Computed values

AM05 gives NbYN2 (P63/mmc) an enthalpy of formation of -1.55 eV atom⁻¹.